Crystal & Symmetry & Functional & Computed bandgap [eV] \\
\hline
InLiTe & Pnma & HSE06@PBE & 0.84 \\